Simulation summary

## SrScRuO6 (P312)
r2SCAN results
plasma frequency: 0.37 eV
RMS Fermi velocity: 0.59 ×10⁵ m/s
product of resistivity and mean free path: 235 ×10⁻¹⁶ Ω m²
minimum plasma frequency: 0.31 eV
largest principal value of ω$_p$: 0.46 eV
resistivity–mean free path product along the best axis: 161 ×10⁻¹⁶ Ω m²

## Ca2Ir3Al (R-3m)
r2SCAN results
atomic volume: 17.8 Å3/atom

## Ca$_2$MgNi$_2$ (Immm)
r2SCAN results
formation energy: -0.09 eV atom⁻¹

## La$_2$Co$_3$NiSi$_4$ (P$\bar{4}$m2)
r2SCAN results
formation energy: -0.69 eV atom⁻¹